{"formula": "FeCuZn", "sg": "Pbcm", "xc": "DFT (r2SCAN)", "Zn-site V_zz [×10²¹ V/m²]": -1.72, "Zn-site field-gradient asymmetry parameter": 0.61, "Zn quadrupolar coupling constant C_Q (absolute value) [MHz]": 5.07, "highest NQR transition frequency for Zn [MHz]": 1.43}
{"formula": "YIrGa₃", "sg": "Pm3̄m", "xc": "DFT (r2SCAN)", "Y 4d orbital occupancy per atom": 2.3, "mean energy of the filled yttrium 4d states measured from the Fermi level [eV]": -3.10, "Ir 5d orbital occupancy per atom": 8.0, "mean energy of the filled iridium 5d states measured from the Fermi level [eV]": -3.21, "Ga 4s orbital occupancy per atom": 1.1, "mean energy of the filled gallium 4s states measured from the Fermi level [eV]": -7.02}
{"formula": "Li2SrCaBr6", "sg": "R3", "xc": "r2SCAN+rVV10", "Br 4p orbital occupancy per atom": 5.8, "VBM-referenced center of mass of the occupied Br 4p partial DOS [eV]": -1.15}
{"formula": "NbNiCuZn", "sg": "P4mm", "xc": "DFT (r2SCAN)", "Nb 4d orbital occupancy per atom": 4.4, "mean energy of the filled niobium 4d states measured from the Fermi level [eV]": -2.43, "Ni 3d orbital occupancy per atom": 8.9, "mean energy of the filled nickel 3d states measured from the Fermi level [eV]": -2.14, "Cu 3d orbital occupancy per atom": 9.7, "mean energy of the filled copper 3d states measured from the Fermi level [eV]": -3.46}
{"formula": "LaCuAl", "sg": "C2/m", "xc": "DFT (r2SCAN)", "spectral width of the hyperbolic regime [eV]": 0.00, "mean ε2 over 800–2500 nm (interband only, no Drude term)": 35}
{"formula": "BaSrAuAl", "sg": "R3m", "xc": "r2SCAN+rVV10", "spectral width of the hyperbolic regime [eV]": 0.00, "mean ε2 over 800–2500 nm (interband only, no Drude term)": 33}
{"formula": "La₃Rh₇Ir₂", "sg": "R3̄m", "xc": "DFT (r2SCAN)", "ratio of absorption cross-section to particle volume for a small sphere suspended in water at wavelengths of 400 to 700 nm [μm²/μm³]": 12, "ratio of absorption cross-section to particle volume for a small sphere suspended in water at wavelengths of 700 to 1350 nm [μm²/μm³]": 3.3}
{"formula": "Mg₆AuGa", "sg": "I4/mmm", "xc": "DFT (r2SCAN)", "DOS(E_F) (with SOC) [per eV per atom]": 0.34}
{"formula": "Lu₅Si₃", "sg": "P6₃/mcm", "xc": "DFT (r2SCAN)", "ΔE_f [eV atom⁻¹]": -0.76}
{"formula": "Ba₂RuF₈", "sg": "C2/m", "xc": "r2SCAN shifted to the HSE06 gap", "lowest photon energy with direct absorption coefficient α_dir ≥ 1 μm⁻¹ [eV]": 4.16, "calculated excess of the optical onset over the energy gap [eV]": 1.31, "lowest photon energy with direct absorption coefficient α_dir ≥ 10 μm⁻¹ [eV]": 6.47, "absorption coefficient at 589 nm from direct transitions [per μm]": 0.00, "photovoltaic efficiency limit of a 0.5 μm film from direct optical transitions [%]": 0.1}
{"formula": "C₁₄H₂₂Cl₄N₄", "sg": "P1̄", "xc": "r2SCAN+rVV10", "Cl 3p orbital occupancy per atom": 5.7, "VBM-referenced center of mass of the occupied Cl 3p partial DOS [eV]": -0.42}
{"formula": "Ba₃Ag₃Sn", "sg": "C2/m", "xc": "DFT (r2SCAN)", "N(E_F) [per eV per atom]": 0.50}